Calculated properties

| Crystal | Method | Remark | Formation energy (against CH4(g) and H2(g)) [eV] |
|---|---|---|---|
| adsorbed CCHCHC(CC)CC on Ru(101̄1) | RPBE//rev-vdW-DF2 | the same calculation in rev-vdW-DF2 missed its lab check | 11.01 |